Within DFT (PBEsol), GaScO3 in #161 is found to have an enthalpy of formation of -2.8 eV per atom.

NbHf2AlO8 in #82 was studied in DFT (PBEsol), where its enthalpy of formation equals -3.3 eV per atom.

Sb2BiBrI2 in #4 was studied in PET-MAD-S 1.6+D3(BJ) (machine-learned potential) (remark: doubtful: it relaxed to a cell whose proportions differ from the given one's by over 8%), where its enthalpy of formation equals -0.3 eV per atom.

Within PET-OMat-S (machine-learned potential), zinc-blende InSb in F-43m is found to have an enthalpy of formation of -0.1 eV per atom. Measurements on it find a formation enthalpy of -30.7 kJ/mol (ZnS type, 298 K).

Within r2SCAN meta-GGA, Ni2Co2ZrHfSi4 in #12 is found to have an enthalpy of formation of -0.8 eV per atom.

ordered Ge0.375Sn0.25Si0.375 in #8 was studied in PET-MAD-S 1.6 (machine-learned potential), where its enthalpy of formation equals 0.2 eV per atom.

ordered Zr0.5Hf0.5O2 in #119 was studied in revPBE (remark: doubtful: it includes the strain energy of another functional's geometry), where its enthalpy of formation equals -3.4 eV per atom.

Y2BiO2 in I4/mmm was studied in DFT (PBEsol), where its enthalpy of formation equals -2.8 eV per atom.

Within PET-OMAD-S (machine-learned potential), PbTaSe2 in #187 is found to have an enthalpy of formation of -0.7 eV per atom.

Within SevenNet-0 (machine-learned potential), Li4Ag3NaS4 in #215 is found to have an enthalpy of formation of -0.8 eV per atom.

ordered PbSi1.5Ge2.5 in #5 was studied in PET-MAD-S 1.6 (machine-learned potential), where its enthalpy of formation equals 0.1 eV per atom.

Within DFT (PBEsol), a two-dimensional structure of ordered PtSe1.25S0.75 is found to have an enthalpy of formation of -0.4 eV per atom.

In4S3 in #58 was studied in SevenNet-0 (machine-learned potential), where its enthalpy of formation equals -0.5 eV per atom.

Within r²SCAN+D3(BJ), SnCu2Ag in #187 (remark: doubtful: it includes the strain energy of another functional's geometry) is found to have an enthalpy of formation of 0.2 eV per atom.

Within r²SCAN+rVV10, Sb4SSe2Te3 in #8 (remark: doubtful: it includes the strain energy of another functional's geometry) is found to have an enthalpy of formation of -0.2 eV per atom.

VAgK2S4 in #70 was studied in r2SCAN meta-GGA, where its enthalpy of formation equals -1.1 eV per atom.